Computed values

Crystal & Method & Remark & Reaction energy E$_{rxn}$, non-interacting separate adsorbates [eV] \\
\hline
elementary step cyclo[C(C)CHCHC(CC)CHCH]* → cyclo[C(C)CCHC(CC)CHCH]* + H* on the Ru(0001) surface & RPBE//rev-vdW-DF2 & not checked against measurements & 0.49 \\
surface reaction CHCHO_ads → C$_{2}$H$_{2}$_ads + O_ads on single-crystal Mo(111) & RPBE//rev-vdW-DF2 & not checked against measurements & -0.73 \\